Simulation summary

## cubic Laves phase lanthanum dialuminide
r2SCAN results
volumetric mass density: 4.76 g cm⁻³
decomposition energy ΔE_d (compound minus competing phases): -65 meV/atom
crystal binding energy relative to isolated atoms: 4.25 eV/atom
N(E_F): 0.62 per eV per atom
measured: density 4.74 g/cm³ (X-ray density)

## Ba1 Br4 Pb1 in I41/amd
r2SCAN+rVV10 results
volumetric mass density: 5.26 g cm⁻³
decomposition energy ΔE_d (compound minus competing phases): 43 meV/atom
crystal binding energy relative to isolated atoms: 3.64 eV/atom

## VGa3Al6 in P63/m, no spin
r2SCAN results
heat of formation: 0.09 eV/atom

## Ba1 Bi1 F1 Mg1 in P4/nmm
HSE06 results
average volume per atom: 27.0 A^3/atom